Simulation summary

DFT (PBEsol) gives Al at the coincidence-site-lattice interface Rh(111)/bcc Ta(110) (A = 0.75 nm² per solute, coincidence lattice of 6:5 surface meshes, azimuthal rotation 19.5°, Ta strained by -0.4% and -2.4%) (remark: not checked against measurements; an idealized interface, with no sites tried inside the Ta) a segregation energy from a substitutional site in bulk Rh (negative if bound) (most stable site) of -0.08 eV.